Computed values

## Ir(100) (Fm3̄m) on a Sr₂TiO₄(001) (I4/mmm) substrate
r2SCAN+rVV10 with HSE06 band edges results
remark: this method failed a lab check: a barrier's change between two metals on one substrate
φBn: 0.405 eV
φBp: 3.13 eV

## YMgGa (P-62m)
DFT (r2SCAN) results
bulk modulus B0: 64 GPa